Relaxed structures from a DFT study of interstitial H in amorphous In-Sn oxide (In:Sn = 1:1)

They can include metastable forms and reference structures, such as a clean host or a free molecule. Learned potentials proposed many of the starting structures, and made any amorphous part.

A periodic cell (In28O98Sn28), relaxed in r2SCAN:
154
Lattice="12.5843 0 0 0 12.5843 0 0 0 12.5843" pbc="T T T"
Sn 2.75 5.106 0.121
O 10.104 11.644 0.102
O 7.004 4.661 0.197
Sn 10.441 7.354 0.192
O 8.559 1.873 0.279
In 11.864 10.438 0.396
In 8.969 4.023 0.838
O 1.307 10.541 0.841
Sn 10.488 0.891 0.937
O 11.81 3.051 1.011
O 2.147 3.349 1.047
O 8.855 8.411 1.047
In 8.61 10.561 1.018
Sn 6.641 1.469 1.121
O 5.131 2.943 1.061
In 4.348 7.827 1.067
O 6.372 7.405 1.166
O 12.299 0.112 1.331
O 1.244 5.779 1.272
O 9.803 5.864 1.392
O 4.658 10.942 1.423
O 7.321 12.196 1.426
O 11.68 8.348 1.524
O 2.409 0.217 1.708
O 4.153 5.619 1.741
In 3.512 1.931 1.755
Sn 6.012 4.585 1.97
Sn 2.824 10.656 2.097
O 2.807 8.625 2.151
Sn 0.555 3.971 2.259
In 0.846 7.537 2.34
O 7.311 2.974 2.403
O 7.17 9.777 2.404
O 10.175 10.702 2.635
O 9.69 0.904 2.749
O 9.89 3.626 2.69
Sn 7.715 7.841 2.698
O 5.479 0.888 2.824
Sn 6.196 11.456 2.944
O 7.346 5.778 3.003
In 0.662 0.265 3.179
O 12.149 5.438 3.221
Sn 10.188 5.471 3.427
O 0.637 2.326 3.574
O 9.549 7.38 3.623
O 2.136 4.383 3.663
In 10.732 9.034 3.748
O 3.316 1.948 3.815
O 0.19 9.101 3.79
O 5.14 4.281 3.898
Sn 3.501 5.781 3.859
O 2.06 11.176 3.87
In 8.684 2.57 4.027
O 4.882 7.142 3.966
O 1.858 7.039 4.13
O 4.782 10.606 4.051
Sn 9.823 12.037 4.181
O 7.639 11.887 4.361
Sn 5.145 2.237 4.548
O 7.181 8.105 4.623
O 11.954 12.414 4.728
O 9.137 4.565 4.947
Sn 2.012 2.881 5.047
In 6.549 6.076 4.958
In 5.321 8.881 5.241
Sn 1.437 9.424 5.242
O 9.518 1.123 5.333
O 6.951 2.039 5.266
O 9.975 10.323 5.266
O 11.673 6.669 5.45
In 3.469 11.473 5.594
O 4.742 0.501 5.701
Sn 1.022 6.131 5.786
O 0.691 4.117 5.942
O 3.062 5.65 5.923
O 3.34 9.359 5.919
O 1.948 1.184 6.216
O 3.934 2.981 6.221
In 6.818 12.547 6.209
O 1.351 11.078 6.363
O 6.788 4.687 6.458
O 1.088 8.01 6.603
Sn 0.198 0.146 6.681
O 5.727 7.174 6.712
O 5.782 10.582 6.654
O 8.972 6.899 6.803
Sn 8.783 4.832 6.91
O 11.735 2.035 7.012
Sn 9.78 1.238 7.304
Sn 10.969 6.927 7.28
In 9.723 10.435 7.314
O 10.695 4.84 7.449
O 11.013 12.14 7.41
Sn 3.772 1.361 7.474
O 8.595 2.891 7.53
In 4.339 5.773 7.535
O 8.394 12.261 7.532
O 11.124 8.88 7.684
Sn 12.459 3.748 7.794
O 5.854 1.256 7.941
O 3.563 11.927 7.901
In 6.564 3.218 7.979
O 0.408 5.867 7.959
In 7.352 7.569 8.108
O 1.766 3.285 8.426
O 8.236 9.45 8.414
Sn 4.962 10.348 8.431
In 1.857 8.38 8.47
O 0.72 0.307 8.682
O 8.016 5.493 8.822
O 5.128 4.425 8.87
O 3.197 6.828 8.887
O 0.593 10.043 8.897
O 5.769 8.622 9.056
O 10.163 1.488 9.25
O 10.88 6.953 9.338
O 3.318 9.647 9.366
O 3.816 1.714 9.485
In 1.992 11.449 9.535
O 10.299 10.764 9.608
O 11.811 4.099 9.722
Sn 11.588 9.112 9.702
In 11.511 12.529 9.813
In 8.14 10.902 9.935
O 5.806 11.394 9.91
In 5.853 0.97 10.122
Sn 0.098 5.965 10.108
O 7.03 2.829 10.198
Sn 2.518 3.057 10.229
In 9.57 5.533 10.216
O 0.694 7.824 10.16
In 4.305 7.774 10.382
O 7.904 0.289 10.52
Sn 8.931 1.96 10.784
In 5.956 4.589 10.891
O 6.094 6.672 10.858
O 1.397 4.696 11.11
O 0.111 11.53 11.195
O 1.251 1.901 11.282
O 9.555 3.806 11.345
O 3.055 11.881 11.278
O 3.918 4.019 11.384
O 8.841 7.061 11.433
O 10.876 1.412 11.6
In 12.116 3.195 11.591
O 11.072 8.965 11.633
O 11.405 5.893 11.697
O 7.646 9.935 11.723
In 4.932 11.154 11.931
Sn 7.148 8.005 11.985
O 5.084 9.018 11.965
O 3.31 6.908 12.06
O 5.498 0.671 12.18
In 1.415 0.043 12.404
